Simulation summary

CdZn3Te4 in P1, Al substituting for Cd, 1 in 4 / r2SCAN meta-GGA / a: 4.383 Å / b: 7.664 Å / unit-cell parameter c: 7.604 Å / ⟨d⟩ from the doped site to its 4 NNs: 2.663 Å / lattice volume change on a per-atom basis: -0.009 %
Sc12InAl3 in P4/mmm / r2SCAN meta-GGA / a: 4.454 Å / unit-cell parameter c: 17.80 Å
V$_{4}$Cr$_{3}$Ir in P4/mmm / OFR2 / N(E) within ~0.4 eV of E$_{F}$: 0.607 states/eV per atom
Ca$_{2}$Ir$_{2}$Al$_{3}$ (100) surface in C2/m, 9.4 Å film / HSE06 hybrid DFT / N(E) within ~0.2 eV of E$_{F}$: 0.457 states/eV per atom
MoIr8, (100) film, about 8 Å thick ({110} on the underlying cubic axes), with Co for the outermost Ir / HSE06 hybrid DFT (remark: doubtful) / work function Φ: 4.39 eV
HfSb$_{2}$ (hafnium diantimonide) in Pnnm, (010) face, 3.7 Å film / DFT (PBEsol) / theoretical VBM–CBM gap: 0.00 eV
V6AsP in Pm-3 / PBEsol+DMFT / largest lasting magnetic moment of any d shell in the paramagnetic regime: 0.118 μB / maximum equal-time d-shell moment: 1.844 μB / quasiparticle mass renormalisation: 1.244
CuInS$_{2}$ (copper indium sulfide) in Pnma, (100) face, 6.4 Å film / DFT (PBEsol) / CBM depth below vacuum: 4.48 eV; vs experiment: CuInS2 (chalcopyrite, I-42d): electron affinity 4.04 eV
Ga$_{2}$Te$_{5}$ (digallium pentatelluride) in I4/m, sulfur-for-gallium substitution ($\mathrm{S_{Ga}}$), 1 in 8 / HSE06 hybrid DFT (remark: doubtful: it includes the strain energy of another functional's geometry) / substitution energy: 2.88 eV
ZnAs2 in P43212, (001) surface, 9.7 Å film / DFT (PBEsol) / ionization potential: 4.71 eV
V$_{7}$Ir in Im$\bar{3}$m / optB88-vdW / N(E) within ~0.4 eV of E$_{F}$: 1.204 states/eV per atom
Ge$_{3}$Si$_{6}$C (11$\bar{2}$0) surface in R3m, 7.5 Å film / r2SCAN meta-GGA (remark: doubtful: the cells may differ in a second way, such as a distortion that only some of them made, so their differences needn't come from the stated change) / surface energy σ: 1.01 J/m2
MoCoGa (100) surface in I4mm, 11.0 Å film / r2SCAN meta-GGA / magnetization M: 0.44 Bohr magnetons per atom
kotulskite (PdTe) in P63/mmc, neutral Te-on-Pd antisite, 32-atom cell / r2SCAN meta-GGA / mean radial displacement of the defect's first coordination shell (positive outward): 0.154 Å / max. displacement of host atoms: 0.204 Å
InGa$_{2}$As$_{3}$ in Pmm2, iron-for-gallium substitution ($\mathrm{Fe_{Ga}}$) (site 1 of 3), 1 in 8 / TASK / net spin magnetization integrated over the cell: 5 μB / largest atomic spin magnetic moment: 3.810 μB
PtTeSe4 in C2/m, As substituting for Se (2-fold site), 1 in 24 / HSE06+D3(BJ) (remark: doubtful: it includes the strain energy of another functional's geometry) / substitution energy: 0.05 eV
VMoMnFeAl in R3m / SevenNet-0 (machine-learned potential) / cell volume per atom: 12.9 Å3/atom
Ir$_{4}$CuGa$_{3}$ (100) surface in I4/mmm, 4.2 Å film / DFT (PBEsol) / surface energy σ: 2.07 J/m2
monoclinic indium germanate, platinum-for-germanium substitution ($\mathrm{Pt_{Ge}}$), 1 in 6 / DFT (PBEsol) (remark: doubtful) / substitution energy: 5.86 eV
V3W5 in Im-3m, Nb substituting for W (next to 6 V and 2 W), 1 in 20 / MS0 / N(E) within ~0.4 eV of E$_{F}$: 0.682 states/eV per atom
Hf2TiNbN4 in I-4m2 / DFT (PBEsol) / N(E) within ~0.4 eV of E$_{F}$: 0.416 states/eV per atom
TiTa$_{2}$Nb$_{5}$ in I4/mmm, neutral niobium vacancy ($\mathrm{V_{Nb}}$) (next to 8 Nb), 32-atom cell / r2SCAN meta-GGA / mean radial displacement of the defect's first coordination shell (positive outward): -0.109 Å / max. displacement of host atoms: 0.109 Å
MgNiO$_{3}$ (100) surface in Pnma, 7.7 Å film / r2SCAN+rVV10 / surface energy σ: 2.00 J/m2
NiCu7Zn4 in P-1, Au substituting for Cu (next to 7 Cu, 2 Ni and 3 Zn), 1 in 14 / EV93 / N(E) within ~0.4 eV of E$_{F}$: 0.342 states/eV per atom